DFT results

When a (110) slab of Ru₄PdSi₅ (ruthenium palladium silicide) (space group P4/mmm, no. 123) (8.3 Å film) is calculated with optB88-vdW, the workfunction is 5.2 eV. We ran GGA-PBEsol on a neutral vacancy on the nickel sublattice in NiAl₇ intermetallic (space group Fm3̄m, no. 225) (64-atom cell, Al-rich) and found that its defect formation enthalpy ΔHf is 0.6 eV. When sulfur at the oxygen position (site 4 of 4) in MgO₈Cl₂ (space group P2₁/c, no. 14) (1 in 32) is calculated with HSE (remark: doubtful: it includes the strain energy of another functional's geometry), the energy of substitution is 2.8 eV. We ran BEEF-vdW on phosphorus at the tellurium position (site 4 of 5) in Ti₃Te₅ (titanium telluride) (space group P1̄, no. 2) (1 in 20) and found that its density of states N(E) averaged over approximately EF ± 0.4 eV is 0.722 states/eV per atom.